Simulation summary

compound; space group; case; functional; remark; ballistic conductance relative to the clean film along the same crystal direction
NiSi2 (nickel disilicide); #225; isolated 0.62 nm thick (111) slab, atomic layers: 6, termination: Si on Ni (both surfaces), as-cut outer layer spacing: 0.78 Å, adsorbate: O (ordered, top surface), coverage: 8 atoms/nm², temperature: 300 K, current direction: [10-1]; DFT-r2SCAN; "not checked against measurements; for the clean film: a slightly lower magnetic state may exist"; 0.660
Ir; Fm-3m; free-standing 1.09 nm thick (110) film, 8 atomic layers, with 9.5 H atoms/nm² adsorbed in an ordered layer on the top face, 300 K, current along [001]; PBEsol + non-self-consistent spin-orbit coupling on rescaled r²SCAN geometries; "not checked against measurements; for the clean film: a lower magnetic state may have been missed; for the clean film: functionals differ widely on its moments"; 0.960
Mo; Im-3m; free-standing 1.1 nm thick (100) film, 7 atomic layers, with 10.1 H atoms/nm² adsorbed in an ordered layer on the top face, 300 K, current along [011]; PBEsol on rescaled r²SCAN geometries; "not checked against measurements; for the clean film: functionals differ widely on its moments"; 0.828
RuAl; Pm-3m; free-standing 1.9 nm thick (110) film, 9 atomic layers, with 7.9 F atoms/nm² adsorbed in an ordered layer on the top face, 300 K, current along [001]; PBEsol on rescaled r²SCAN geometries; "not checked against measurements; for the clean film: functionals differ widely on its moments"; 0.966
MoP (molybdenum phosphide); #187; isolated 0.8 nm thick (0001) slab, 5 atomic planes, Mo termination on each side, ordered F adsorption on the top surface at 5.5 atoms nm⁻², [11-20] transport at 300 K; DFT-r2SCAN; "not checked against measurements; for the clean film: magnetic here, unlike the bulk, perhaps spuriously; for the clean film: functionals differ widely on its moments"; 0.837
NiSi (nickel monosilicide); #62; isolated 0.84 nm thick (001) slab, atomic layers: 12, termination: Si on Ni (both surfaces), as-cut outer layer spacing: 0.59 Å, adsorbate: N (ordered, top surface), coverage: 5.9 atoms/nm², temperature: 300 K, current direction: [100]; RPBE on rescaled r²SCAN geometries; "not checked against measurements; for the clean film: a slightly lower magnetic state may exist"; 0.807
MoSi2; I4/mmm; free-standing 0.78 nm thick (001) film, 6 atomic layers, both faces Si-terminated and cut 1.29 Å above the next Mo layer, with 9.7 H atoms/nm² adsorbed in an ordered layer on the top face, 300 K, current along [110]; PBEsol on rescaled r²SCAN geometries; "not checked against measurements; for the clean film: very sensitive to the Fermi level"; 1.73
NbAs (niobium arsenide); #109; isolated 1.18 nm thick (001) slab, asymmetric slab of 8 atomic layers, ordered N adlayer (8.3 atoms/nm²) on the Nb-terminated top surface, 300 K, transport along the lower-conductivity in-plane <100> direction; DFT-r2SCAN; "not checked against measurements; for the clean film: magnetic here, unlike the bulk, perhaps spuriously"; 1.24